Calculated properties

Formula	Symmetry	Case	Functional	Average nearest-neighbor outward relaxation at the defect site [Å]	Maximum host-atom displacement [Å]
AuSnSb	P3m1	Sn<sub>Au</sub><sup>×</sup>, 27-atom supercell	r²SCAN	0.185	0.235